Simulation summary

Pd2YP2 (space group I4/mmm)
functional: r2SCAN
R at λ = 450 nm: 44 %
R at λ = 550 nm: 45 %
R at λ = 633 nm: 44 %
R at λ = 650 nm: 44 %

Fe7Ge (space group I4/mmm)
functional: r2SCAN
R at λ = 450 nm: 54 %
R at λ = 550 nm: 58 %
R at λ = 633 nm: 60 %
R at λ = 650 nm: 60 %

Zn6Y5Ba (space group Cmmm)
functional: r2SCAN
R at λ = 450 nm: 51 %
R at λ = 550 nm: 51 %
R at λ = 633 nm: 52 %
R at λ = 650 nm: 52 %

Y2AgAl8 (space group P4/mmm)
functional: r2SCAN
R at λ = 450 nm: 65 %
R at λ = 550 nm: 60 %
R at λ = 633 nm: 54 %
R at λ = 650 nm: 53 %

Zn2CuPt (space group Pmmn)
functional: r2SCAN
R at λ = 450 nm: 53 %
R at λ = 550 nm: 65 %
R at λ = 633 nm: 77 %
R at λ = 650 nm: 78 %

La2NiCu3Sb4 (space group P-4m2)
functional: r2SCAN
R at λ = 450 nm: 46 %
R at λ = 550 nm: 55 %
R at λ = 633 nm: 56 %
R at λ = 650 nm: 57 %

Fe2TbB2 (space group I4/mmm)
functional: r2SCAN
R at λ = 450 nm: 44 %
R at λ = 550 nm: 41 %
R at λ = 633 nm: 50 %
R at λ = 650 nm: 52 %

TaRhIrAl (space group I-4m2)
functional: r2SCAN
R at λ = 450 nm: 51 %
R at λ = 550 nm: 49 %
R at λ = 633 nm: 51 %
R at λ = 650 nm: 51 %

Ti4RhIr (space group P4/mmm)
functional: r2SCAN
R at λ = 450 nm: 55 %
R at λ = 550 nm: 62 %
R at λ = 633 nm: 59 %
R at λ = 650 nm: 59 %

Zn2RhMg (space group I4/mmm)
functional: r2SCAN
R at λ = 450 nm: 44 %
R at λ = 550 nm: 42 %
R at λ = 633 nm: 55 %
R at λ = 650 nm: 57 %

calcium ferrite-type Ti2NaO4
functional: r²SCAN+U
R at λ = 450 nm: 15 %
R at λ = 550 nm: 12 %
R at λ = 633 nm: 11 %
R at λ = 650 nm: 11 %

Pt9In2Sn (space group P4/mmm)
functional: r2SCAN
R at λ = 450 nm: 60 %
R at λ = 550 nm: 68 %
R at λ = 633 nm: 64 %
R at λ = 650 nm: 64 %

PdIr2Sc4 (space group R-3m)
functional: r2SCAN
R at λ = 450 nm: 42 %
R at λ = 550 nm: 53 %
R at λ = 633 nm: 53 %
R at λ = 650 nm: 53 %

Al4La3Ge6 (space group P-3m1)
functional: r2SCAN
R at λ = 450 nm: 47 %
R at λ = 550 nm: 45 %
R at λ = 633 nm: 43 %
R at λ = 650 nm: 44 %

MgCu2SbS4 (space group I-42m)
functional: r2SCAN
R at λ = 450 nm: 28 %
R at λ = 550 nm: 29 %
R at λ = 633 nm: 26 %
R at λ = 650 nm: 24 %

Ca2MgAg3Sn4 (space group P-4m2)
functional: r2SCAN
R at λ = 450 nm: 52 %
R at λ = 550 nm: 47 %
R at λ = 633 nm: 53 %
R at λ = 650 nm: 54 %